First-principles data

## La3ZrO (Pm-3m)
PBEsol results
volume: 25 Å³ per atom